First-principles data

HSE06 hybrid DFT run on α-AlF3 [R-3c], interstitial Ta finished: shortest Ta–F bond length, q = -1 = 1.97 Å, shortest Ta–F bond length, q = -2 = 2.07 Å